{"formula": "Ga₂O₃ glass", "case": "reaction Ga-O + H2S → Ga-SH + H-O of one molecule with one Ga-O bond, activated complex at one 1.91 Å bond selected for a low-lying TS, attacked Ga centre with 5 O ligands, departing O linked to 3 Ga at 120° and 121° to that bond", "xc": "r²SCAN+rVV10", "remark": "a learned potential made the glass; other bonds change too; the attacked bond doesn't fully break", "attacked-Ga Bader charge [e]": 1.92, "QTAIM charge of the leaving O atom [e]": -1.29, "net atomic charge of the molecule's S from Bader analysis [e]": -0.50, "QTAIM charge of the transferred H atom [e]": 0.57}
{"formula": "InGaZnO₄ glass", "case": "reaction Ga-O + NH3 → Ga-NH2 + H-O of one molecule with one Ga-O bond, activated complex, typical bond of 1.84 Å, Ga bonded to 4 O, leaving O to 2 Ga and 1 Zn at 111° and 113° to it", "xc": "r²SCAN+rVV10", "remark": "a learned potential made the glass; other bonds change too; the attacked bond doesn't fully break", "attacked-Ga Bader charge [e]": 1.89, "QTAIM charge of the leaving O atom [e]": -1.31, "net atomic charge of the molecule's N from Bader analysis [e]": -1.40, "QTAIM charge of the transferred H atom [e]": 0.60}